First-principles data

Formula & Space group & Method & Lattice constant a [Å] & Lattice constant b [Å] & Lattice constant c [Å] & Density [g/cm³] & Mean distance to the nearest neighbour [Å] & Shortest distance from Pt to its first shell of neighbours [Å] \\
\hline
PtNiAl$_{2}$ & Pmn2$_{1}$, no. 31 & DFT (PBE) & 4.142 & 5.218 & 5.205 & 9.084 & 2.510 & 2.545 \\